DFT results

compound; space group; functional; V/N [Å³ per atom]
Mn9Al; #166; DFT (r2SCAN); 14.8
RbW2O6F; #5; r2SCAN+rVV10; 15.2
Zn2Al2Se5; Cmc21; DFT (r2SCAN); 24.4
NdEuNi4; #216; DFT (r2SCAN); 15.7
AcRhSi3; #12; DFT (r2SCAN); 18.9
LiPaO3; #167; DFT (r2SCAN); 13.2
Ga3AsTe3; #160; r2SCAN+rVV10; 28.4
ordered In0.5Ga0.5N; #115; hybrid DFT (HSE06); 13.3